Simulation summary

* unsupported (100)-oriented slab of 6 cation layers from the P42/mnm body-centred tetragonal polymorph of ZnO, indices based on a 5.5 × 5.5 × 3.3 Å unit cell, 2×1 supercell, coverage of 2 H2O per 36 Å² on each side: r²SCAN on r²SCAN+rVV10 geometries (remark: not checked against measurements) energy with respect to bulk wurtzite (P63mc) and gas-phase H2O at 0 K 40.1 meV per cation, ΔE of the parent bulk phase versus wurtzite (P63mc) 65.5 meV per cation